Simulation summary

We ran r²SCAN on Ba2LaPaO6 [P21/c, #14] and found that its m*_DOS (electrons) is 14 m_0, its conduction band effective density of states Nc at 300 K is 1.4e+21 cm^-3, its splitting between the lowest and second-lowest conduction bands is 0.00 eV, its hole effective mass mh* is 1.8 m_0, its effective hole mass for density of states calculations is 2.4 m_0 and its effective density of states at the valence band edge at 300 K is 9.4e+19 cm^-3.

We ran r2SCAN+U on KSrCeCl6 [P-31c, #163] and found that its m*_DOS (electrons) is 40 m_0, its conduction band effective density of states Nc at 300 K is 6.3e+21 cm^-3, its energy separation to the next conduction band of the same spin is 0.00 eV, its energy of the opposite-spin conduction band minimum above the CBM is 0.82 eV, its effective hole mass for density of states calculations is 25 m_0 and its effective density of states at the valence band edge at 300 K is 3.1e+21 cm^-3.

We ran r2SCAN+rVV10 on C14H12CoN4O2 [C2/c] and found that its m*_DOS (electrons) is 5.9 m_0, its conduction band effective density of states Nc at 300 K is 3.6e+20 cm^-3, its energy separation to the next conduction band of the same spin is 0.00 eV, its energy of the opposite-spin conduction band minimum above the CBM is 0.71 eV, its effective hole mass for density of states calculations is 12 m_0 and its effective density of states at the valence band edge at 300 K is 1e+21 cm^-3.

When Ce2TeF4 [R-3m, #166] is calculated with r2SCAN+U, the m*_DOS (electrons) is 44 m_0, the conduction band effective density of states Nc at 300 K is 7.4e+21 cm^-3, the energy separation to the next conduction band of the same spin is 0.00 eV, the hole effective mass mh* is 0.91 m_0, the effective hole mass for density of states calculations is 2.3 m_0 and the effective density of states at the valence band edge at 300 K is 8.6e+19 cm^-3.

We ran r²SCAN on PrY3S6 [P21/m, #11] and found that its m*_DOS (electrons) is 0.83 m_0, its conduction band effective density of states Nc at 300 K is 1.9e+19 cm^-3, its splitting between the lowest and second-lowest conduction bands is 0.59 eV, its hole effective mass mh* is 0.77 m_0, its effective hole mass for density of states calculations is 1.0 m_0 and its effective density of states at the valence band edge at 300 K is 2.5e+19 cm^-3.

We ran r²SCAN on ordered Sr0.5Ca0.5CuF4 [I-4, #82] and found that its m*_DOS (electrons) is 23 m_0, its conduction band effective density of states Nc at 300 K is 2.8e+21 cm^-3, its energy separation to the next conduction band of the same spin is 3.20 eV, its energy of the opposite-spin conduction band minimum above the CBM is 0.06 eV, its hole effective mass mh* is 34 m_0 and its effective hole mass for density of states calculations is 21 m_0.

When BaVTeO6 [P-31c, #163] is calculated with r²SCAN, the m*_DOS (electrons) is 18 m_0, the conduction band effective density of states Nc at 300 K is 2e+21 cm^-3, the energy separation to the next conduction band of the same spin is 0.00 eV, the hole effective mass mh* is 6.6 m_0, the effective hole mass for density of states calculations is 9.2 m_0 and the effective density of states at the valence band edge at 300 K is 7e+20 cm^-3.

We ran r²SCAN on Ga3SiCN3 [Pm, #6] and found that its m*_DOS (electrons) is 0.26 m_0, its conduction band effective density of states Nc at 300 K is 3.3e+18 cm^-3, its splitting between the lowest and second-lowest conduction bands is 1.66 eV, its hole effective mass mh* is 0.86 m_0, its effective hole mass for density of states calculations is 1.1 m_0 and its effective density of states at the valence band edge at 300 K is 3.1e+19 cm^-3.

When NaMn(SO4)2 [C2/m, #12] is calculated with r2SCAN+U, the m*_DOS (electrons) is 15 m_0, the conduction band effective density of states Nc at 300 K is 1.5e+21 cm^-3, the energy separation to the next conduction band of the same spin is 2.24 eV, the hole effective mass mh* is 9.9 m_0, the effective hole mass for density of states calculations is 8.2 m_0 and the effective density of states at the valence band edge at 300 K is 5.9e+20 cm^-3.

When K3Tm2YSe6 [C2/m, #12] is calculated with r2SCAN+rVV10, the m*_DOS (electrons) is 1.4 m_0, the conduction band effective density of states Nc at 300 K is 4.1e+19 cm^-3, the splitting between the lowest and second-lowest conduction bands is 0.38 eV, the hole effective mass mh* is 0.69 m_0, the effective hole mass for density of states calculations is 1.4 m_0 and the effective density of states at the valence band edge at 300 K is 3.9e+19 cm^-3.

When C8H6F3NO [P-1, #2] is calculated with r2SCAN+rVV10, the m*_DOS (electrons) is 2.5 m_0, the conduction band effective density of states Nc at 300 K is 1e+20 cm^-3, the splitting between the lowest and second-lowest conduction bands is 0.01 eV, the hole effective mass mh* is 2.9 m_0, the effective hole mass for density of states calculations is 8.1 m_0 and the effective density of states at the valence band edge at 300 K is 5.8e+20 cm^-3.

We ran r2SCAN+rVV10 on C36H34N2NiO6 [P-1] and found that its m*_DOS (electrons) is 2.5 m_0, its conduction band effective density of states Nc at 300 K is 1e+20 cm^-3, its energy separation to the next conduction band of the same spin is 0.69 eV, its energy of the opposite-spin conduction band minimum above the CBM is 0.00 eV, its hole effective mass mh* is 13 m_0 and its effective hole mass for density of states calculations is 7.5 m_0.